Calculations on monoclinic Sr2CaWO6 (at T = 600 K) with DFT-r2SCAN yield a phononic part of the thermal conductivity of 1.6 W m⁻¹ K⁻¹, a phonon thermal conductivity of the isotopically pure crystal of 1.6 W m⁻¹ K⁻¹, a polycrystalline lattice thermal conductivity (100 nm grain size) of 1.4 W m⁻¹ K⁻¹, a lattice thermal diffusivity of 0.56 mm²/s, a heat capacity at constant volume (C_v) of 2.81 MJ/(m³ K) and a heat-capacity-weighted relative anharmonic linewidth (% of phonon frequency) of 7.8.
With r2SCAN+rVV10, we obtain for SrCaMgAsP in Cmc21 (at 600 K) an a-axis lattice thermal conductivity of 2.3 W m⁻¹ K⁻¹, a lattice contribution to the b-axis thermal conductivity of 1.4 W m⁻¹ K⁻¹ and a κ_lat (c axis) of 1.5 W m⁻¹ K⁻¹.
With r2SCAN+U, we obtain for vanadium(III) oxyfluoride in P2_1 (at T = 600 K) an a-axis lattice thermal conductivity of 5.3 W m⁻¹ K⁻¹, a lattice contribution to the b-axis thermal conductivity of 5.7 W m⁻¹ K⁻¹ and a κ_lat (c axis) of 8.5 W m⁻¹ K⁻¹.
With r2SCAN+U, we obtain for SrFe2(SeO3)4 in P2/m (at T = 300 K) an a-axis lattice thermal conductivity of 2.8 W m⁻¹ K⁻¹, a lattice contribution to the b-axis thermal conductivity of 4.5 W m⁻¹ K⁻¹ and a κ_lat (c axis) of 2.9 W m⁻¹ K⁻¹.